The complex formed by a substitutional C impurity at the O site and a substitutional Hf impurity at the Zr site (C_{O}–Hf_{Zr}) in monoclinic zirconia (charge +1, spin 1/2, on the O site with 3 Zr at a mean 2.09 Å, about C1 symmetry, nucleus: Zr with 7 O at 2.04 to 2.29 Å, 3.15 Å from the atom with the most spin) was studied in DD-PBE0 on HSE06 geometries, where its ⁹¹Zr nuclear quadrupole coupling constant (NQCC) equals -27.5 MHz and its Voronoi spin population of the atom equals 0.013 electrons.
The complex formed by a substitutional C impurity at the O site and a substitutional F impurity at the O site (C_{O}–F_{O}) in ordered Hf₀.₅Zr₀.₅O₂ (Pc, no. 7) (polar orthorhombic phase, Hf and Zr in alternate (001) planes, charge -2, spin 1/2, on the O site with 1 Hf and 2 Zr at a mean 2.11 Å and the O site with 2 Hf and 2 Zr at a mean 2.19 Å, about C1 symmetry, nucleus: Zr with 7 O at 2.08 to 2.22 Å, 3.31 Å from the atom with the most spin) was studied in DD-PBE0 on HSE06 geometries (remark: not checked against measurements), where its ⁹¹Zr nuclear quadrupole coupling constant (NQCC) equals 14.0 MHz.